{"formula": "monoclinic ordered Cd0.8Zn0.2Te(010) slab", "sg": "Cm", "case": "d_slab = 4.5 Å", "xc": "N12", "remark": "doubtful: it includes the strain energy of another functional's geometry", "surface energy [J/m²]": 0.1}
{"formula": "Rh3In", "sg": "I4/mmm", "case": "(100) surface, 3.9 Å film", "xc": "r²SCAN+SOC", "surface energy [J/m²]": 1.8}
{"formula": "tetragonal N1 Ta1(110) slab", "sg": "I41md", "case": "d_slab = 5.1 Å", "xc": "PET-MAD-S 1.6 (machine-learned potential)", "surface energy [J/m²]": 3.1}
{"formula": "SnSi3CGe3", "sg": "Amm2", "case": "(010) surface, 16.5 Å film", "xc": "DFT (r2SCAN)", "remark": "doubtful: it includes the strain energy of another functional's geometry", "surface energy [J/m²]": 0.4}
{"formula": "LaCo2Ga5", "sg": "Immm", "case": "(100) surface, 9.9 Å film", "xc": "hybrid DFT (HSE06)", "remark": "doubtful: it includes the strain energy of another functional's geometry", "surface energy [J/m²]": 1.4}
{"formula": "rhombohedral Au1 Bi2 Sb1(10-10) slab", "sg": "R-3m", "case": "d_slab = 3.7 Å", "xc": "r²SCAN+D4+SOC", "remark": "doubtful: it includes the strain energy of another functional's geometry", "surface energy [J/m²]": 0.4}
{"formula": "orthorhombic Ag1 Nb1 Se3(100) slab", "sg": "Cmcm", "case": "d_slab = 5.2 Å", "xc": "r²SCAN+SOC", "remark": "doubtful: it includes the strain energy of another functional's geometry", "surface energy [J/m²]": 0.9}
{"formula": "monoclinic Ag2 Ba4 O1(010) slab", "sg": "P21/m", "case": "d_slab = 11.7 Å", "xc": "DFT (r2SCAN)", "surface energy [J/m²]": 0.4}